First-principles data

Q: What does DFT (PBEsol) give for Li5In4 (P-3m1) (r2SCAN structure)?
A: The vF (Fermi-surface average) is 9.66 ×10⁵ m/s.

Task: estimate the RPBE ΔSCF on r²SCAN+rVV10 geometries result for a C atom (bonded to H, O and 2 C) of intact adsorbed AlMe2(OiPr) on Ir(111) surface with a 1/4 ML (2×2) oxygen overlayer in fcc hollow sites (coverage 0.98 per nm²) (remark: not checked against measurements; at best metastable, as a reacted form is lower).
Answer: core-level C 1s binding-energy shift (relative to C bonded to H, O and 2 C in gaseous AlMe2(OiPr), after adding the adsorbate-free surface's work function) -1.07 eV

Task: estimate the RPBE//rev-vdW-DF2 result for the reaction Me-amd* → CH3NC(CH3)NCH2* + H* on Ni/Si-terminated NiSi(111) (Me-amd: N,N'-dimethylacetamidinate) (remark: not checked against measurements).
Answer: reaction energy at infinite separation of the adsorbed species -0.03 eV

Task: estimate the rev-vdW-DF2//r²SCAN+rVV10 result for the etch step Br2(g) → Br (on a further H) + Br (on a further Si), with the surface's Si-Si and Si-H parted, which frees HBr (the first reaction of Br2 near the Si-Si back bond of (*Si)2SiBr2; once the site has reacted with 1 HBr) on (111) surface of silicon with one H atop every top-layer Si atom (1.15 nm² cell) (remark: not checked against measurements).
Answer: adsorption energy before reaction (negative if bound) -0.42 eV and energy of the product relative to the separated reactants -0.10 eV

Q: What does LAK on r²SCAN geometries give for an In atom (neighbours O at 2.07, 2.10, 2.11 and 2.33 Å; nearest metal In at 3.09 Å; 2.16 Å from the defect) at an O vacancy holding one H (charge 0; as H on metal; the missing O was bonded to 4 In; nearest metals In at 2.0 Å, In at 2.2 Å, In at 2.2 Å, In at 2.7 Å and Zn at 3.6 Å) in non-crystalline In-Zn oxide of metal composition In:Zn = 2:1 (remark: a learned potential made the glass; it may ionize in a larger cell; this form is never the stable one in HSE06)?
A: The l = 0 component of the spin population in the atom's PAW augmentation sphere is 0.042 electrons, the p spin population ρp inside the atom's PAW sphere is 0.040 electrons and the local d spin magnetization in the PAW sphere is 0.007 electrons.

Task: estimate the HISS result for V_O near the interface of orthorhombic Hf0.5Zr0.5O2 with its (100) face on amorphous SiO2 (0.6 Å into the amorphous SiO2 from interface 1, total charge 0, reaction: among the atoms of the O vacancy + H2, a step that breaks Zr-H, Hf-H and Si-H and forms Zr-H, Hf-H and Si-H) (remark: one path at one site in one model; not checked against measurements).
Answer: energy change of the reaction (products minus reactants) 0.00 eV

Q: What does r²SCAN+rVV10 give for SiH4 on bare beta-Si3N4(0001) (coverage 0.67 per nm², intact) (remark: the surface is metastable, as it has a lower form; at best metastable, as a reacted form is lower in r2SCAN+rVV10)?
A: The net charge of the adsorbed species by Bader partitioning is -0.01 e and the vacuum level shift ΔE_vac due to adsorption is -0.35 eV.

Q: What does harmonic transition-state theory on RPBE//rev-vdW-DF2 give for HCl* → Cl* + H* on Si-terminated tetragonal WSi2(112)?
A: The log10 of the forward rate constant in s⁻¹ at 200 °C is 9.5, the log10 of the forward rate constant in s⁻¹ at 300 °C is 9.9, the log10 of the forward rate constant in s⁻¹ at 400 °C is 10.1, the base-10 logarithm of the per-site reverse rate constant in s⁻¹ at 300 °C and unit coverages is -4.8 and the log10 γ at 300 °C, γ = reaction probability per gas-surface collision is -4.5.